[OFR2] BiPtBaO6 [P312, No. 149], neutral point defect H_i, 27 atoms per supercell, pure elements as reference (remark: doubtful: it includes the strain energy of another functional's geometry): E_f = -1.52 eV
[PET-OMat-S (machine-learned potential)] Al7P4As3 [Cm, No. 8], neutral point defect As_Al (site 2 of 7), 42 atoms per supercell, pure elements as reference: E_f = 2.35 eV
[HSE06 hybrid DFT] Cd3Hg2ZnS6 [P3m1], neutral Hg vacancy (site 2 of 2), 48-atom cell, from the pure elements (remark: doubtful: it includes the strain energy of another functional's geometry): E_f = 3.50 eV
[SevenNet-0+D3(BJ) (machine-learned potential)] NbOBrI2 [C2, No. 5], neutral point defect V_Br, 30 atoms per supercell, pure elements as reference: E_f = 1.78 eV